Computed values

SrCa5S6 (C2/m) was studied in r2SCAN, where its hole Fröhlich coupling constant equals 2.04, its polaronic binding energy of a hole equals 87 meV, its m<sub>pol</sub> (holes) equals 1.3 m_e and its mean longitudinal optical phonon energy equals 42 meV. Pd<sub>3</sub>MgO<sub>6</sub> (No. 65) was studied in r2SCAN, where its hole Fröhlich coupling constant equals 0.673, its polaronic binding energy of a hole equals 28 meV, its m<sub>pol</sub> (holes) equals 1.7 m_e and its mean longitudinal optical phonon energy equals 43 meV. Within r2SCAN, La2Bi4O9 (C2) is found to have a hole Fröhlich coupling constant of 5.33, a polaronic binding energy of a hole of 279 meV and a mean longitudinal optical phonon energy of 49 meV. Within r2SCAN+rVV10 and r2SCAN, Sn<sub>2</sub>ZnBaF<sub>8</sub> (No. 2) is found to have a hole Fröhlich coupling constant of 10.4 and a mean longitudinal optical phonon energy of 35 meV. VInMg<sub>2</sub>O<sub>6</sub> (No. 146) was studied in r2SCAN, where its hole Fröhlich coupling constant equals 2.99, its polaronic binding energy of a hole equals 232 meV and its mean longitudinal optical phonon energy equals 75 meV. Ag₂TeSeS₂ (#9) was studied in r2SCAN+rVV10 and r2SCAN, where its hole Fröhlich coupling constant equals 1.25, its polaronic binding energy of a hole equals 25 meV, its m<sub>pol</sub> (holes) equals 1.4 m_e and its mean longitudinal optical phonon energy equals 19 meV. MoCa<sub>3</sub>N<sub>4</sub> (No. 31) was studied in r2SCAN, where its hole Fröhlich coupling constant equals 3.20, its polaronic binding energy of a hole equals 220 meV, its m<sub>pol</sub> (holes) equals 8.0 m_e and its mean longitudinal optical phonon energy equals 66 meV. Within r2SCAN+rVV10 and r2SCAN, SrBa<sub>3</sub>Te<sub>4</sub> (No. 65) is found to have a hole Fröhlich coupling constant of 1.99, a polaronic binding energy of a hole of 37 meV, a m<sub>pol</sub> (holes) of 0.91 m_e and a mean longitudinal optical phonon energy of 18 meV.